First-principles data

HSE06-D3(BJ)//r2SCAN+rVV10 predicts that the reaction AlH3(NMe3) → AlH3* + NMe3 (AlH3(NMe3) = trihydrido(trimethylamine)aluminium) on non-crystalline Si₃N₄ with 4.3 surface NH₂ and 4.3 surface NH per square nanometer (1.16 nm² surface unit cell) (remark: r2SCAN+rVV10 missed its lab check on barriers; its edge-sharing tetrahedra may be unusually reactive; one patch of a glass that a learned potential made; the saddle may be that of another motion; the slab has a lower form) has an activation energy Ea referenced to the adsorbed state of 0.37 eV and an apparent activation energy relative to the separated reactants of -0.84 eV.
r2SCAN+rVV10 predicts that the reaction AsH2C(CH3)3(g) → AsHC(CH3)3* + H* (dissociative adsorption) at the two atoms of the upper terrace's last dimer (bare Si and bare Si) on clean vicinal Si(001)-2×1 with rebonded SB steps (surface cell area 4.73 nm²) (remark: this method missed its lab check on barriers; a bare dimer is flat rather than buckled in some state; other bonds change too; the steps were kept buckled, though a level form with spins is lower in some methods) has an Ea (relative to the adsorbed state) of 0.85 eV.
rev-vdW-DF2//r2SCAN+rVV10 gives the reaction O-Hf(MeCp)2(OMe)* + O3 → O-Hf(MeCp)(OMe)(MeCpO3)* (oxidant's insertion; following O-H* + Hf(MeCp)2Me(OMe) → O-Hf(MeCp)2(OMe)* + CH4; the grafted Hf is bonded to one O of the surface) on α-cristobalite SiO₂(101) surface with a single-silanol density of 4.9 nm⁻² (surface cell area 1.63 nm²) (remark: not checked against measurements; one determinant describes ozone poorly) an Ea (relative to an intermediate) of 0.11 eV, a TS energy vs. separated reactants of -0.61 eV, a reverse reaction barrier of 0.27 eV and an overall energy barrier (largest rise from any state to a later one) of 0.11 eV.
optB88-vdW//r2SCAN+rVV10 gives the reaction SiMe3Cl → SiMe3* + Cl* (SiMe3Cl = chlorotrimethylsilane) on W(110) (clean surface) (1.13 nm² surface unit cell) (remark: r2SCAN+rVV10 missed its lab check on barriers) an activation energy Ea referenced to the adsorbed state of 0.56 eV and an apparent activation energy relative to the separated reactants of -0.16 eV.
rev-vdW-DF2//r2SCAN+rVV10 gives the reaction C3H8(g) → CH(CH3)2* + H* (dissociative adsorption) at two neighbouring top atoms (bare Si and bare Si) on 4H-SiC(0001), otherwise H-terminated (surface cell area 0.98 nm²) (remark: r2SCAN+rVV10 missed its lab check on barriers; a higher saddle may lie on the way; a spin crossing wasn't calculated) an Ea (relative to the adsorbed state) of 0.63 eV, a reverse reaction barrier of 2.75 eV and an overall energy barrier (largest rise from any state to a later one) of 0.63 eV.
RPBE//r2SCAN+rVV10 predicts that the reaction Mo(C6H6)2 → C12H11Mo* + H* (by C-H scission, on the surface's metal atoms) on clean TiN(100) surface (1.16 nm² surface unit cell) (remark: r2SCAN+rVV10 missed its lab check on barriers) has an activation energy Ea referenced to the adsorbed state of 1.40 eV.
r2SCAN+rVV10 predicts that the reaction BuPO3H2 → O2P(OH)Bu* + H* (by O-H scission; BuPO3H2 = butylphosphonic acid) on Cu(111) (clean surface) (1.48 nm² surface unit cell) (remark: this method missed its lab check on barriers) has an activation energy Ea referenced to the adsorbed state of 0.63 eV and an apparent activation energy relative to the separated reactants of -0.72 eV.
HSE06-D3(BJ)//r2SCAN+rVV10 predicts that the reaction SiH2CH3* → SiH* + CH4(g) (elimination from an adsorbed fragment; the group's CH3 leaves with one of its own H atoms) at two bonded surface atoms (Ge-SiH2CH3 and Ge-H) on otherwise H-covered Si(110) (1.25 nm² cell) (remark: not checked against measurements) has an activation barrier relative to the start of the reaction pathway of 2.82 eV and a reverse barrier from the adsorbed products of 1.11 eV.